{"compound": "α-cristobalite SiO2(101) with 4.9 single silanols per nm²", "system": "reaction O-GaEt2* + O3 → O-GaEt(OOOEt)* (oxidant's insertion; following O-H* + GaEt3 → O-GaEt2* + C2H6; the grafted Ga is bonded to one O and one OH of the surface), 1.63 nm² cell", "method": "r2SCAN+rVV10", "remark": "not checked against measurements; a barrierless path may exist; a higher saddle may lie on the way; one determinant describes ozone poorly; the saddle covers only a later part of the step", "activation energy relative to the initial point of the path [eV]": 0.03, "TS energy vs. separated reactants [eV]": -1.15}
{"compound": "otherwise H-passivated Ge(001)-2×1 surface", "system": "reaction SnCl3* + H* → SnCl2* + HCl(g) (elimination from an adsorbed fragment; the group's Cl leaves with the other site's H) at the two atoms of one dimer (Ge-SnCl3 and Ge-H), 2.56 nm² slab cell", "method": "RPBE//r2SCAN+rVV10", "remark": "not checked against measurements; no saddle was found; the path's product lies well above the lowest; the surface rearranged as it relaxed", "forward reaction barrier, E_a,fwd [eV]": 1.54}